DFT results

When the Mg$_{2}$ZnN$_{2}$ (112) surface in Ibam is calculated with r²SCAN, the surface energy is 1.31 J m-2.
When the (1 0 2) GaZnHgAgSe4 surface in #82 is calculated with r²SCAN+rVV10, the surface energy is 0.46 J m-2.
We ran r²SCAN+rVV10 on the caesium tellurate (210) surface in Pnma and found that its surface energy is 0.34 J m-2.
When the HfZrC (001) surface in Imma is calculated with r²SCAN, the surface energy is 1.94 J m-2.
We ran r²SCAN on the (10-10) surface of PaNi5 in P6/mmm and found that its surface energy is 2.30 J m-2.
When the Li$_{13}$InNb$_{14}$O$_{28}$ (01$\bar{1}$1) surface in P3 is calculated with r²SCAN (remark: may be polar), the surface energy is 1.43 J m-2.
When the (031) surface of OsIr2 in Immm is calculated with r²SCAN+rVV10, the surface energy is 3.20 J m-2.
When the MgNiIr$_{4}$Zn$_{2}$ (001) surface in Pmn2$_{1}$ (no spin) is calculated with r²SCAN, the surface energy is 1.84 J m-2.
We ran r²SCAN on the Ca$_{3}$LaFe$_{8}$As$_{8}$ (001) surface in C2/m and found that its surface energy is 0.99 J m-2.
When the SrB$_{2}$C$_{2}$ (102) surface in P4/mbm is calculated with r²SCAN, the surface energy is 1.45 J m-2.
When the (110) surface of Na3Ba2Th3F18 in Cm is calculated with r²SCAN+rVV10 (remark: may be polar), the surface energy is 0.54 J m-2.
When the Pd$_{8}$Au$_{7}$In$_{3}$ (001) surface in Amm2 is calculated with r²SCAN+rVV10, the surface energy is 1.55 J m-2.